With GGA-PBEsol, we obtain for cubic BST50 (BaSrTi<sub>2</sub>O<sub>6</sub>) (Fm-3m, cubic) (remark: doubtful: the cell and its end members may not have kept one structure) an energy of mixing from SrTiO3 and BaTiO3 in the I4/mcm structure of 6.225 meV/atom.